Relaxed structures from a DFT study of the reaction O-H* + (O)2Zr(NMe2)2* → (O)3Zr(NMe2)* + HNMe2 (later ligand exchange; following O-H* + Zr(NMe2)4 → O-Zr(NMe2)3* + HNMe2 and then O-H* + O-Zr(NMe2)3* → (O)2Zr(NMe2)2* + HNMe2; the grafted Zr is bonded to three O of the surface) on hydroxylated monoclinic HfO2(001), with 7.6 bridging OH per nm²

They can include metastable forms, forms that only their symmetry keeps from distorting, and reference structures, such as a clean host or a free molecule. Many lattices were held, and may come from another functional. Learned potentials proposed many of the starting structures, and made any amorphous part.

A slab (4 C, 26 H, 32 Hf, 2 N, 72 O and 1 Zr atoms), relaxed in r2SCAN+rVV10 with the first 36 atoms held:
137
Lattice="10.179 0 0 0 10.3684 0 0 0 27.5" pbc="T T F"
H 3.292 1.962 6
H 8.381 1.962 6.001
H 3.289 7.146 6
H 8.379 7.145 6
O 3.831 1.323 6.473
O 8.92 1.324 6.473
O 3.829 6.508 6.472
O 8.919 6.507 6.472
H 0.565 0.193 6.641
H 5.654 0.192 6.641
H 0.564 5.377 6.64
H 5.653 5.374 6.643
O 4.339 3.886 6.775
O 9.429 3.885 6.775
O 4.34 9.07 6.774
O 9.429 9.07 6.774
O 1.188 0.791 7.1
O 6.277 0.791 7.099
O 1.187 5.975 7.099
O 6.276 5.973 7.1
Hf 2.993 4.966 7.691
Hf 8.083 4.966 7.691
Hf 2.994 10.15 7.691
Hf 8.083 10.15 7.691
Hf 5.069 2.406 7.925
Hf 10.158 2.406 7.924
Hf 5.069 7.59 7.924
Hf 10.158 7.59 7.924
O 1.733 3.438 8.218
O 6.823 3.437 8.218
O 1.733 8.621 8.218
O 6.823 8.621 8.218
O 3.591 1.225 9.029
O 8.681 1.225 9.029
O 3.592 6.409 9.028
O 8.681 6.409 9.028
O 4.04 3.89 9.303
O 9.117 3.885 9.328
O 4.033 9.067 9.304
O 9.123 9.071 9.303
O 0.817 1.645 9.815
O 5.9 1.652 9.836
O 0.812 6.825 9.831
O 5.9 6.837 9.832
Hf 2.46 2.779 10.184
Hf 7.545 2.778 10.216
Hf 2.464 7.951 10.197
Hf 7.555 7.955 10.191
Hf 4.7 0.207 10.643
Hf 9.783 0.228 10.642
Hf 4.713 5.398 10.655
Hf 9.782 5.405 10.662
O 1.289 4.261 10.94
O 6.418 4.291 10.942
O 1.292 9.441 10.929
O 6.39 9.44 10.935
O 3.132 1.33 11.573
O 8.217 1.337 11.603
O 3.14 6.511 11.604
O 8.217 6.521 11.599
O 3.613 3.841 11.84
O 8.715 3.862 11.948
O 3.618 9.018 11.867
O 8.71 9.037 11.858
O 0.37 0.925 12.488
O 5.441 0.875 12.516
O 0.372 6.107 12.521
O 5.454 6.07 12.547
Hf 2.054 4.95 12.806
Hf 2.048 10.129 12.797
Hf 7.141 10.124 12.811
Hf 7.164 4.964 12.864
Hf 4.249 2.376 13.204
Hf 9.369 7.606 13.244
Hf 9.397 2.381 13.301
Hf 4.277 7.566 13.275
O 5.968 3.458 13.527
O 0.874 3.509 13.612
O 0.863 8.707 13.622
O 5.948 8.673 13.62
O 2.718 1.253 14.125
O 7.772 1.271 14.167
O 2.7 6.443 14.193
O 7.838 6.493 14.167
O 3.216 3.92 14.395
O 3.167 9.109 14.425
O 8.262 9.151 14.436
O 8.226 3.954 14.644
O 10.139 1.647 15.165
O 4.968 1.724 15.186
O 10.108 6.978 15.21
O 4.979 6.94 15.261
Hf 6.666 2.724 15.424
Hf 1.683 2.788 15.548
Hf 6.762 7.91 15.511
Hf 1.696 7.962 15.523
Hf 3.722 0.208 15.763
Hf 8.814 0.267 15.804
Hf 3.759 5.323 15.786
Hf 9.006 5.488 15.884
O 0.38 4.204 16.25
O 5.679 4.396 16.286
O 0.446 9.551 16.338
O 5.564 9.565 16.314
H 6.299 5.163 16.52
O 2.347 1.234 16.664
O 7.6 1.553 16.721
O 2.355 6.45 16.743
O 7.357 6.357 16.67
H 1.075 10.203 16.727
O 2.888 3.918 16.951
O 2.925 9.009 16.973
O 7.961 9.041 16.989
H 6.126 10.017 16.963
H 3.482 8.366 17.421
H 8.566 8.487 17.491
O 9.637 5.769 17.909
Zr 1.397 4.84 18.115
H 10.03 1.347 18.401
H 9.117 2.869 18.462
H 9.088 6.243 18.539
H 1.7 7.847 18.813
C 9.904 2.299 18.961
N 0.961 3.036 19.016
H 2.142 1.29 19.107
H 2.985 2.78 19.542
C 2.024 2.256 19.619
N 2.028 5.983 19.747
C 2.033 7.431 19.766
H 9.542 2.02 19.963
H 3.036 7.842 19.977
H 1.366 7.823 20.554
H 1.829 2.065 20.686
H 2.317 4.386 21.094
C 2.332 5.476 21.073
H 3.327 5.808 21.412
H 1.604 5.835 21.819

A slab (4 C, 26 H, 32 Hf, 2 N, 72 O and 1 Zr atoms), relaxed in r2SCAN+rVV10 with the first 36 atoms held:
137
Lattice="10.179 0 0 0 10.3684 0 0 0 27.5" pbc="T T F"
H 3.292 1.962 6
H 8.381 1.962 6.001
H 3.289 7.146 6
H 8.379 7.145 6
O 3.831 1.323 6.473
O 8.92 1.324 6.473
O 3.829 6.508 6.472
O 8.919 6.507 6.472
H 0.565 0.193 6.641
H 5.654 0.192 6.641
H 0.564 5.377 6.64
H 5.653 5.374 6.643
O 4.339 3.886 6.775
O 9.429 3.885 6.775
O 4.34 9.07 6.774
O 9.429 9.07 6.774
O 1.188 0.791 7.1
O 6.277 0.791 7.099
O 1.187 5.975 7.099
O 6.276 5.973 7.1
Hf 2.993 4.966 7.691
Hf 8.083 4.966 7.691
Hf 2.994 10.15 7.691
Hf 8.083 10.15 7.691
Hf 5.069 2.406 7.925
Hf 10.158 2.406 7.924
Hf 5.069 7.59 7.924
Hf 10.158 7.59 7.924
O 1.733 3.438 8.218
O 6.823 3.437 8.218
O 1.733 8.621 8.218
O 6.823 8.621 8.218
O 3.591 1.225 9.029
O 8.681 1.225 9.029
O 3.592 6.409 9.028
O 8.681 6.409 9.028
O 4.04 3.89 9.304
O 9.116 3.883 9.329
O 4.032 9.067 9.304
O 9.124 9.07 9.301
O 0.82 1.64 9.807
O 5.899 1.654 9.834
O 0.815 6.819 9.823
O 5.9 6.836 9.833
Hf 2.46 2.778 10.183
Hf 7.541 2.781 10.218
Hf 2.462 7.951 10.195
Hf 7.556 7.956 10.191
Hf 4.7 0.207 10.642
Hf 9.781 0.232 10.641
Hf 4.718 5.397 10.66
Hf 9.781 5.406 10.66
O 1.283 4.251 10.946
O 1.285 9.438 10.931
O 6.389 9.441 10.931
O 6.42 4.291 10.952
O 3.133 1.332 11.573
O 8.215 1.341 11.605
O 3.14 6.511 11.606
O 8.219 6.521 11.6
O 3.612 3.842 11.842
O 3.611 9.021 11.865
O 8.71 9.039 11.853
O 8.717 3.869 11.957
O 0.376 0.947 12.475
O 5.442 0.876 12.513
O 0.385 6.122 12.5
O 5.452 6.067 12.555
Hf 2.048 4.949 12.803
Hf 2.045 10.139 12.791
Hf 7.14 10.123 12.807
Hf 7.174 4.97 12.886
Hf 4.26 2.38 13.204
Hf 9.372 7.6 13.239
Hf 9.386 2.385 13.307
Hf 4.269 7.565 13.27
O 5.971 3.46 13.536
O 0.855 3.531 13.638
O 0.856 8.731 13.634
O 5.937 8.676 13.61
O 2.72 1.257 14.127
O 7.768 1.27 14.17
O 2.69 6.435 14.201
O 7.835 6.52 14.166
O 3.213 3.909 14.39
O 3.165 9.113 14.427
O 8.258 9.152 14.423
O 8.218 3.964 14.663
O 10.146 1.606 15.145
O 4.979 1.73 15.188
O 10.144 6.955 15.166
O 4.953 6.948 15.253
Hf 6.693 2.726 15.432
Hf 1.665 2.777 15.539
Hf 6.751 7.896 15.494
Hf 1.692 7.982 15.516
Hf 3.725 0.227 15.755
Hf 8.82 0.235 15.801
Hf 3.777 5.3 15.768
Hf 9.017 5.539 15.985
O 0.298 4.09 16.314
O 5.652 4.382 16.289
O 5.563 9.567 16.309
O 0.472 9.561 16.354
H 6.288 5.171 16.498
O 7.262 6.313 16.641
O 2.349 1.244 16.68
O 7.622 1.528 16.729
H 1.099 10.24 16.706
O 2.436 6.495 16.776
O 2.79 3.958 16.933
H 6.139 10.036 16.934
O 2.96 9.022 16.984
O 7.989 8.972 16.962
H 3.627 8.367 17.22
H 8.523 8.368 17.494
O 9.76 6.037 17.786
Zr 1.274 5.051 17.954
H 1.785 8.459 18.877
H 2.921 2.595 19.084
H 3.821 7.005 19.113
N 1.16 3.655 19.488
H 0.264 7.875 19.577
C 1.344 7.926 19.721
H 1.648 1.629 19.839
C 2.119 2.625 19.825
N 1.879 6.555 19.759
H 3.675 5.488 20.027
C 3.333 6.526 19.965
H 9.506 4.456 20.148
C 0.056 3.685 20.425
H 9.698 2.723 20.454
H 1.449 6.06 20.537
H 1.574 8.472 20.645
H 2.561 2.786 20.826
H 3.636 7.055 20.877
H 0.393 3.888 21.46

A slab (4 C, 26 H, 32 Hf, 2 N, 72 O and 1 Zr atoms), relaxed in r2SCAN+rVV10 with the first 36 atoms held:
137
Lattice="10.179 0 0 0 10.3684 0 0 0 27.5" pbc="T T F"
H 3.292 1.962 6
H 8.381 1.962 6.001
H 3.289 7.146 6
H 8.379 7.145 6
O 3.831 1.323 6.473
O 8.92 1.323 6.473
O 3.829 6.508 6.472
O 8.919 6.507 6.472
H 0.565 0.193 6.641
H 5.654 0.192 6.641
H 0.564 5.377 6.64
H 5.653 5.374 6.643
O 4.339 3.886 6.775
O 9.429 3.885 6.775
O 4.34 9.069 6.774
O 9.429 9.069 6.774
O 1.188 0.791 7.1
O 6.277 0.791 7.099
O 1.187 5.975 7.099
O 6.276 5.973 7.1
Hf 2.993 4.966 7.691
Hf 8.083 4.966 7.691
Hf 2.994 10.15 7.691
Hf 8.083 10.15 7.691
Hf 5.069 2.405 7.925
Hf 10.159 2.406 7.924
Hf 5.069 7.59 7.924
Hf 10.158 7.59 7.924
O 1.733 3.438 8.218
O 6.823 3.437 8.218
O 1.733 8.621 8.218
O 6.823 8.621 8.218
O 3.591 1.225 9.029
O 8.681 1.225 9.029
O 3.591 6.409 9.028
O 8.681 6.409 9.028
O 4.038 3.891 9.302
O 9.121 3.887 9.312
O 4.032 9.069 9.302
O 9.124 9.07 9.303
O 0.817 1.639 9.819
O 5.895 1.658 9.836
O 0.813 6.822 9.826
O 5.897 6.839 9.845
Hf 2.465 2.773 10.187
Hf 7.548 2.78 10.205
Hf 2.461 7.952 10.191
Hf 7.56 7.953 10.196
Hf 4.699 0.209 10.641
Hf 9.782 0.223 10.646
Hf 4.711 5.393 10.662
Hf 9.778 5.403 10.656
O 1.285 4.254 10.94
O 6.406 4.283 10.945
O 1.285 9.435 10.94
O 6.4 9.454 10.916
O 3.127 1.321 11.58
O 8.212 1.329 11.592
O 3.129 6.511 11.606
O 8.209 6.509 11.616
O 3.616 3.828 11.835
O 8.713 3.852 11.885
O 3.608 9.021 11.852
O 8.716 9.006 11.863
O 0.361 0.924 12.502
O 5.439 0.866 12.517
O 0.367 6.103 12.515
O 5.426 6.05 12.575
Hf 2.049 4.949 12.788
Hf 2.044 10.146 12.79
Hf 7.148 10.125 12.79
Hf 7.167 4.953 12.861
Hf 4.291 2.385 13.23
Hf 9.366 2.412 13.281
Hf 4.259 7.584 13.258
Hf 9.351 7.557 13.282
O 5.993 3.445 13.556
O 0.854 3.537 13.633
O 0.834 8.7 13.643
O 5.942 8.666 13.572
O 2.714 1.282 14.132
O 7.785 1.272 14.147
O 2.656 6.455 14.203
O 7.809 6.481 14.212
O 3.209 3.932 14.354
O 3.15 9.146 14.401
O 8.251 9.119 14.403
O 8.274 3.963 14.494
O 10.096 1.698 15.179
O 4.984 1.764 15.237
O 10.125 6.889 15.317
O 4.895 7.019 15.252
Hf 1.654 2.784 15.512
Hf 6.765 2.756 15.496
Hf 6.713 7.93 15.489
Hf 1.654 8.001 15.487
Hf 8.838 0.2 15.729
Hf 3.778 5.331 15.701
Hf 3.717 0.249 15.759
Hf 8.819 5.421 16.031
O 5.577 4.457 16.128
O 0.511 9.626 16.286
O 5.539 9.604 16.312
O 0.337 4.114 16.445
H 6.198 5.182 16.488
H 1.137 10.316 16.634
H 6.19 10.274 16.626
O 2.309 1.263 16.678
O 7.491 1.25 16.692
O 7.181 6.387 16.68
O 2.438 6.519 16.842
O 2.834 3.943 16.879
O 8.041 8.932 16.853
O 2.926 9.022 16.95
O 7.844 3.784 17.036
H 3.572 8.389 17.278
H 8.409 3.091 17.393
H 10.163 7.946 17.801
H 7.868 8.88 17.794
Zr 1.46 5.094 17.873
N 9.594 5.921 18.163
C 9.893 7.277 18.618
H 9.026 7.723 19.13
H 0.927 2.756 19.211
H 8.914 4.158 19.154
C 8.874 5.244 19.254
H 7.814 5.533 19.256
H 0.528 7.29 19.376
N 1.88 4.543 19.798
C 1.462 3.185 20.075
H 9.322 5.502 20.223
H 2.32 2.521 20.259
H 3.006 6.133 20.563
C 2.697 5.118 20.836
H 0.781 3.123 20.939
H 3.609 4.527 21.015
H 2.156 5.187 21.794

A slab (2 C, 19 H, 32 Hf, 1 N, 72 O and 1 Zr atoms), relaxed in r2SCAN+rVV10 with the first 36 atoms held:
127
Lattice="10.179 0 0 0 10.3684 0 0 0 27.5" pbc="T T F"
H 3.292 1.962 6
H 8.381 1.962 6.001
H 3.289 7.146 6
H 8.379 7.145 6
O 3.831 1.323 6.473
O 8.92 1.323 6.473
O 3.829 6.508 6.472
O 8.919 6.507 6.472
H 0.565 0.193 6.641
H 5.654 0.192 6.641
H 0.564 5.377 6.64
H 5.653 5.374 6.643
O 4.339 3.886 6.775
O 9.429 3.885 6.775
O 4.34 9.069 6.774
O 9.429 9.069 6.774
O 1.188 0.791 7.1
O 6.277 0.791 7.099
O 1.187 5.975 7.099
O 6.276 5.973 7.1
Hf 2.993 4.966 7.691
Hf 8.083 4.966 7.691
Hf 2.994 10.15 7.691
Hf 8.083 10.15 7.691
Hf 5.069 2.405 7.925
Hf 10.159 2.406 7.924
Hf 5.069 7.59 7.924
Hf 10.158 7.59 7.924
O 1.733 3.438 8.218
O 6.823 3.437 8.218
O 1.733 8.621 8.218
O 6.823 8.621 8.218
O 3.591 1.225 9.029
O 8.681 1.225 9.029
O 3.591 6.409 9.028
O 8.681 6.409 9.028
O 4.038 3.89 9.307
O 9.116 3.881 9.328
O 4.029 9.066 9.307
O 9.125 9.07 9.302
O 0.825 1.633 9.801
O 5.9 1.651 9.834
O 0.822 6.809 9.812
O 5.901 6.834 9.832
Hf 2.459 2.776 10.184
Hf 7.541 2.781 10.217
Hf 2.46 7.951 10.197
Hf 7.556 7.956 10.19
Hf 4.699 0.208 10.644
Hf 9.781 0.235 10.642
Hf 4.717 5.397 10.66
Hf 9.783 5.405 10.656
O 1.28 9.433 10.939
O 6.385 9.438 10.933
O 1.273 4.232 10.963
O 6.418 4.288 10.953
O 3.133 1.332 11.576
O 8.214 1.341 11.605
O 3.141 6.511 11.608
O 8.221 6.52 11.598
O 3.607 3.843 11.847
O 3.609 9.024 11.871
O 8.709 9.043 11.851
O 8.715 3.87 11.956
O 5.442 0.879 12.512
O 0.385 0.968 12.469
O 0.402 6.139 12.472
O 5.456 6.072 12.549
Hf 2.047 4.95 12.809
Hf 2.043 10.143 12.796
Hf 7.138 10.121 12.806
Hf 7.171 4.967 12.885
Hf 4.254 2.376 13.212
Hf 9.377 7.594 13.229
Hf 9.381 2.39 13.312
Hf 4.27 7.565 13.271
O 5.963 3.466 13.541
O 0.845 8.748 13.644
O 5.936 8.678 13.615
O 0.822 3.58 13.692
O 2.71 1.258 14.136
O 7.765 1.269 14.166
O 2.697 6.432 14.208
O 7.844 6.516 14.166
O 3.209 3.903 14.395
O 3.161 9.111 14.436
O 8.255 9.145 14.422
O 8.219 3.957 14.659
O 10.139 1.601 15.142
O 0.005 6.895 15.104
O 4.98 1.721 15.187
O 4.972 6.928 15.236
Hf 6.691 2.719 15.433
Hf 6.752 7.895 15.494
Hf 1.685 7.992 15.515
Hf 1.638 2.78 15.563
Hf 3.716 0.227 15.773
Hf 8.806 0.232 15.8
Hf 3.797 5.298 15.76
Hf 9.019 5.538 15.974
O 5.651 4.375 16.294
O 0.442 9.543 16.341
O 5.551 9.555 16.307
O 0.222 4.016 16.473
H 6.292 5.157 16.51
O 7.283 6.295 16.636
O 2.361 1.28 16.689
O 7.619 1.528 16.727
O 2.486 6.528 16.798
H 1.059 10.162 16.788
O 2.752 3.988 16.917
O 7.977 8.965 16.959
O 2.9 9.05 16.991
H 6.114 9.989 16.968
H 3.472 8.395 17.4
H 8.52 8.377 17.502
O 9.86 6.217 17.683
Zr 1.299 5.16 17.897
H 3.224 3.46 19.499
N 1.594 4.736 19.884
C 2.642 3.841 20.344
H 0.004 5.903 20.616
H 2.224 2.975 20.88
H 3.333 4.351 21.034
C 0.792 5.24 20.985
H 0.312 4.42 21.54
H 1.406 5.806 21.703

A slab (2 C, 19 H, 32 Hf, 1 N, 72 O and 1 Zr atoms), relaxed in r2SCAN+rVV10 with the first 36 atoms held:
127
Lattice="10.179 0 0 0 10.3684 0 0 0 27.5" pbc="T T F"
H 3.292 1.962 6
H 8.381 1.962 6.001
H 3.289 7.146 6
H 8.379 7.145 6
O 3.831 1.323 6.473
O 8.92 1.323 6.473
O 3.829 6.508 6.472
O 8.919 6.507 6.472
H 0.565 0.193 6.641
H 5.654 0.192 6.641
H 0.564 5.377 6.64
H 5.653 5.374 6.643
O 4.339 3.886 6.775
O 9.429 3.885 6.775
O 4.34 9.069 6.774
O 9.429 9.069 6.774
O 1.188 0.791 7.1
O 6.277 0.791 7.099
O 1.187 5.975 7.099
O 6.276 5.973 7.1
Hf 2.993 4.966 7.691
Hf 8.083 4.966 7.691
Hf 2.994 10.15 7.691
Hf 8.083 10.15 7.691
Hf 5.069 2.405 7.925
Hf 10.159 2.406 7.924
Hf 5.069 7.59 7.924
Hf 10.158 7.59 7.924
O 1.733 3.438 8.218
O 6.823 3.437 8.218
O 1.733 8.621 8.218
O 6.823 8.621 8.218
O 3.591 1.225 9.029
O 8.681 1.225 9.029
O 3.591 6.409 9.028
O 8.681 6.409 9.028
O 4.037 3.89 9.306
O 9.119 3.884 9.327
O 4.031 9.063 9.304
O 9.123 9.071 9.305
O 0.821 1.639 9.809
O 5.902 1.651 9.826
O 0.818 6.817 9.821
O 5.9 6.834 9.831
Hf 2.457 2.781 10.188
Hf 7.543 2.78 10.211
Hf 2.462 7.952 10.198
Hf 7.555 7.954 10.19
Hf 4.704 0.206 10.637
Hf 9.78 0.233 10.642
Hf 4.711 5.398 10.656
Hf 9.786 5.407 10.663
O 6.416 4.293 10.939
O 1.282 9.435 10.938
O 6.393 9.437 10.93
O 1.281 4.249 10.96
O 3.13 1.326 11.575
O 8.219 1.343 11.595
O 3.139 6.511 11.608
O 8.219 6.524 11.608
O 3.607 3.843 11.847
O 8.713 3.869 11.942
O 3.611 9.021 11.868
O 8.714 9.037 11.868
O 5.453 0.882 12.486
O 0.377 0.951 12.479
O 0.387 6.13 12.5
O 5.456 6.077 12.544
Hf 2.06 4.965 12.821
Hf 2.041 10.137 12.792
Hf 7.142 10.122 12.811
Hf 7.159 4.96 12.863
Hf 4.255 2.361 13.202
Hf 9.364 7.595 13.25
Hf 9.376 2.391 13.298
Hf 4.279 7.568 13.279
O 5.961 3.459 13.512
O 0.851 8.716 13.639
O 5.934 8.698 13.624
O 0.838 3.571 13.663
O 2.687 1.267 14.131
O 7.79 1.254 14.147
O 2.709 6.447 14.214
O 7.837 6.484 14.185
O 3.229 3.908 14.404
O 3.161 9.123 14.426
O 8.259 9.126 14.456
O 8.222 3.952 14.626
O 4.994 1.646 15.125
O 10.146 1.649 15.15
O 4.99 6.943 15.243
O 10.175 6.877 15.186
Hf 1.652 2.788 15.526
Hf 6.618 2.784 15.452
Hf 1.704 7.972 15.489
Hf 6.748 7.956 15.538
Hf 3.698 0.23 15.77
Hf 8.788 0.302 15.79
Hf 3.933 5.243 15.789
Hf 8.914 5.511 15.879
O 5.593 4.274 16.249
O 0.421 9.529 16.31
O 0.268 4.114 16.425
O 5.505 9.551 16.366
O 2.355 1.296 16.686
O 7.628 1.612 16.716
O 7.461 6.524 16.718
O 2.494 6.514 16.831
H 1.032 10.134 16.779
O 2.777 3.949 16.942
O 2.871 9.036 16.981
O 7.92 9.154 17.026
H 6.079 9.997 17.009
H 3.469 8.39 17.37
H 8.534 8.545 17.448
Zr 1.416 5.117 17.844
O 9.731 6.078 17.878
H 9.002 6.434 18.391
H 2.637 2.757 19.517
N 1.849 4.678 19.797
C 2.424 3.46 20.328
H 1.158 6.586 20.371
C 1.569 5.668 20.816
H 3.368 3.661 20.858
H 1.745 2.967 21.042
H 2.476 5.954 21.37
H 0.831 5.307 21.55

A slab (2 C, 19 H, 32 Hf, 1 N, 72 O and 1 Zr atoms), relaxed in r2SCAN+rVV10 with the first 36 atoms held:
127
Lattice="10.179 0 0 0 10.3684 0 0 0 27.5" pbc="T T F"
H 3.292 1.962 6
H 8.381 1.962 6.001
H 3.289 7.146 6
H 8.379 7.145 6
O 3.831 1.323 6.473
O 8.92 1.323 6.473
O 3.829 6.508 6.472
O 8.919 6.507 6.472
H 0.565 0.193 6.641
H 5.654 0.192 6.641
H 0.564 5.377 6.64
H 5.653 5.374 6.643
O 4.339 3.886 6.775
O 9.429 3.885 6.775
O 4.34 9.069 6.774
O 9.429 9.069 6.774
O 1.188 0.791 7.1
O 6.277 0.791 7.099
O 1.187 5.975 7.099
O 6.276 5.973 7.1
Hf 2.993 4.966 7.691
Hf 8.083 4.966 7.691
Hf 2.994 10.15 7.691
Hf 8.083 10.15 7.691
Hf 5.069 2.405 7.925
Hf 10.159 2.406 7.924
Hf 5.069 7.59 7.924
Hf 10.158 7.59 7.924
O 1.733 3.438 8.218
O 6.823 3.437 8.218
O 1.733 8.621 8.218
O 6.823 8.621 8.218
O 3.591 1.225 9.029
O 8.681 1.225 9.029
O 3.591 6.409 9.028
O 8.681 6.409 9.028
O 4.037 3.89 9.305
O 9.119 3.884 9.327
O 4.03 9.063 9.304
O 9.123 9.071 9.305
O 0.821 1.638 9.809
O 5.901 1.652 9.827
O 0.819 6.816 9.82
O 5.899 6.836 9.832
Hf 2.458 2.78 10.187
Hf 7.543 2.781 10.211
Hf 2.462 7.952 10.198
Hf 7.556 7.953 10.19
Hf 4.705 0.205 10.637
Hf 9.78 0.234 10.642
Hf 4.711 5.398 10.656
Hf 9.786 5.407 10.663
O 6.418 4.296 10.938
O 1.281 9.435 10.939
O 6.394 9.437 10.929
O 1.28 4.247 10.961
O 3.131 1.325 11.575
O 8.218 1.343 11.595
O 3.138 6.511 11.609
O 8.218 6.523 11.608
O 3.608 3.841 11.842
O 8.715 3.869 11.943
O 3.61 9.02 11.868
O 8.715 9.037 11.867
O 5.453 0.879 12.486
O 0.377 0.952 12.481
O 0.388 6.131 12.499
O 5.453 6.073 12.55
Hf 2.061 4.965 12.818
Hf 2.04 10.137 12.792
Hf 7.143 10.122 12.811
Hf 7.16 4.96 12.864
Hf 4.256 2.36 13.198
Hf 9.364 7.595 13.25
Hf 9.379 2.394 13.301
Hf 4.277 7.568 13.281
O 5.967 3.452 13.507
O 0.851 8.716 13.641
O 5.933 8.698 13.622
O 0.838 3.575 13.67
O 2.689 1.269 14.13
O 7.792 1.255 14.148
O 2.705 6.445 14.218
O 7.835 6.486 14.184
O 3.235 3.907 14.391
O 3.158 9.124 14.425
O 8.259 9.127 14.454
O 8.226 3.952 14.628
O 4.993 1.647 15.126
O 10.145 1.655 15.155
O 10.172 6.88 15.184
O 4.979 6.954 15.25
Hf 6.623 2.779 15.448
Hf 1.66 2.789 15.527
Hf 1.702 7.968 15.49
Hf 6.742 7.959 15.537
Hf 3.698 0.229 15.768
Hf 8.793 0.299 15.789
Hf 3.936 5.233 15.783
Hf 8.907 5.519 15.884
O 5.604 4.277 16.236
O 0.427 9.533 16.308
O 0.271 4.117 16.442
O 5.506 9.556 16.371
O 2.345 1.284 16.683
O 7.631 1.608 16.718
O 7.442 6.521 16.712
O 2.485 6.498 16.847
H 1.041 10.148 16.762
O 2.795 3.94 16.925
O 2.878 9.024 16.976
O 7.926 9.15 17.024
H 6.085 10.014 17.001
H 3.49 8.387 17.357
H 8.539 8.535 17.439
Zr 1.415 5.108 17.848
O 9.727 6.092 17.85
H 9.046 6.435 18.432
H 0.226 3.16 19.4
N 1.656 4.651 19.821
C 0.872 3.502 20.225
H 1.506 2.648 20.509
H 3.14 5.975 20.482
C 2.558 5.121 20.844
H 0.206 3.73 21.072
H 3.267 4.338 21.153
H 2.015 5.448 21.745

A slab (2 C, 19 H, 32 Hf, 1 N, 72 O and 1 Zr atoms), relaxed in r2SCAN+rVV10 with the first 36 atoms held:
127
Lattice="10.179 0 0 0 10.3684 0 0 0 27.5" pbc="T T F"
H 3.292 1.962 6
H 8.381 1.962 6.001
H 3.289 7.146 6
H 8.379 7.145 6
O 3.831 1.323 6.473
O 8.92 1.324 6.473
O 3.829 6.508 6.472
O 8.919 6.507 6.472
H 0.565 0.193 6.641
H 5.654 0.192 6.641
H 0.564 5.377 6.64
H 5.653 5.374 6.643
O 4.339 3.886 6.775
O 9.429 3.885 6.775
O 4.34 9.07 6.774
O 9.429 9.07 6.774
O 1.188 0.791 7.1
O 6.277 0.791 7.099
O 1.187 5.975 7.099
O 6.276 5.973 7.1
Hf 2.993 4.966 7.691
Hf 8.083 4.966 7.691
Hf 2.994 10.15 7.691
Hf 8.083 10.15 7.691
Hf 5.069 2.406 7.925
Hf 10.158 2.406 7.924
Hf 5.069 7.59 7.924
Hf 10.158 7.59 7.924
O 1.733 3.438 8.218
O 6.823 3.437 8.218
O 1.733 8.621 8.218
O 6.823 8.621 8.218
O 3.591 1.225 9.029
O 8.681 1.225 9.029
O 3.592 6.409 9.028
O 8.681 6.409 9.028
O 4.038 3.89 9.307
O 9.116 3.881 9.328
O 4.03 9.066 9.307
O 9.125 9.07 9.301
O 0.825 1.633 9.8
O 5.9 1.652 9.834
O 0.822 6.81 9.813
O 5.902 6.834 9.832
Hf 2.459 2.776 10.184
Hf 7.541 2.781 10.217
Hf 2.46 7.951 10.197
Hf 7.557 7.956 10.19
Hf 4.699 0.208 10.644
Hf 9.782 0.235 10.641
Hf 4.717 5.397 10.66
Hf 9.783 5.405 10.656
O 1.281 9.433 10.939
O 6.386 9.438 10.932
O 1.273 4.232 10.963
O 6.418 4.288 10.953
O 3.134 1.333 11.577
O 8.214 1.341 11.605
O 3.141 6.511 11.608
O 8.222 6.52 11.598
O 3.608 3.843 11.848
O 3.609 9.024 11.871
O 8.71 9.043 11.85
O 8.715 3.87 11.955
O 5.442 0.878 12.513
O 0.386 0.968 12.469
O 0.402 6.139 12.472
O 5.456 6.072 12.549
Hf 2.047 4.95 12.81
Hf 2.043 10.143 12.796
Hf 7.138 10.121 12.806
Hf 7.171 4.967 12.884
Hf 4.255 2.377 13.213
Hf 9.378 7.595 13.229
Hf 9.381 2.389 13.311
Hf 4.27 7.564 13.271
O 5.964 3.465 13.54
O 0.846 8.749 13.644
O 5.936 8.676 13.614
O 0.822 3.579 13.69
O 2.71 1.258 14.136
O 7.766 1.269 14.166
O 2.697 6.431 14.209
O 7.845 6.515 14.166
O 3.209 3.903 14.396
O 3.161 9.11 14.437
O 8.255 9.145 14.422
O 8.219 3.957 14.656
O 10.139 1.601 15.142
O 0.006 6.897 15.103
O 4.98 1.721 15.188
O 4.971 6.928 15.237
Hf 6.691 2.719 15.433
Hf 6.752 7.896 15.493
Hf 1.685 7.992 15.517
Hf 1.638 2.78 15.562
Hf 3.715 0.228 15.773
Hf 8.807 0.231 15.8
Hf 3.796 5.299 15.762
Hf 9.016 5.54 15.969
O 5.652 4.376 16.292
O 0.443 9.544 16.342
O 5.552 9.556 16.306
O 0.22 4.018 16.467
H 6.292 5.159 16.507
O 7.282 6.296 16.636
O 2.361 1.28 16.689
O 7.621 1.529 16.727
O 2.486 6.529 16.801
H 1.06 10.165 16.788
O 2.75 3.988 16.918
O 7.978 8.964 16.958
O 2.901 9.052 16.993
H 6.115 9.991 16.966
H 3.477 8.396 17.397
H 8.523 8.374 17.498
O 9.858 6.222 17.676
Zr 1.29 5.156 17.893
H 3.093 3.34 19.528
N 1.519 4.692 19.88
C 2.506 3.741 20.36
H 10.125 5.906 20.566
H 2.029 2.892 20.874
C 0.693 5.209 20.956
H 3.201 4.207 21.076
H 0.161 4.401 21.479
H 1.297 5.742 21.707
